Calculations on a freestanding sheet of CdInAlS₄ with PBE+D3(BJ) yield a lattice constant a of 3.834 Å, a mean distance to the nearest neighbour of 2.376 Å and a height between the outermost atoms of 9.505 Å.
Calculations on a sheet of Ga2TeSe (two layers, parallel, Te over Se) with LDA+SOC (remark: doubtful) yield an ionization energy of 5.33 eV.
With WC, we obtain for PtAu [P4/mmm] (1 + 1 superlattice) a volume of 16.3 Å³/atom.
With AM05, we obtain for Hf₂Ti₂CN [P2, #3] ((2,2) superlattice) a volume of 14.2 Å³/atom.
With DFT-PBE, we obtain for 2H-aluminum phosphide a hole mass (harmonic mean over directions) of 0.439 m_e.
Calculations on PdPtSi2 [P21/m] (3 + 3 superlattice) with DFT-PBEsol (remark: doubtful: differences from other cells or methods may come from unequal k-meshes, smearings or other settings) yield a density of states within about 0.4 eV of the Fermi level of 0.254 states/eV per atom.
Calculations on La₆LuSc [Pmm2, #25] ((1,1) superlattice) with DFT-PBEsol yield a volume of 32.3 Å³/atom.
With RPBE, we obtain for GeSnO₄ [P2₁/m, #11] a volume of 13.3 Å³/atom.